First-principles data

Cu₂ZnSnS₄ (copper zinc tin sulfide) (C2) / GW (G₀W₀@r2SCAN) / calculated energy band gap 0.7 eV
FeMn₃Ti₄ (P4/mmm) / r2SCAN / cell length a 2.955 Å / lattice constant c 11.85 Å / crystallographic density Dx 6.614 g cm⁻³ / mean nearest-neighbor separation 2.560 Å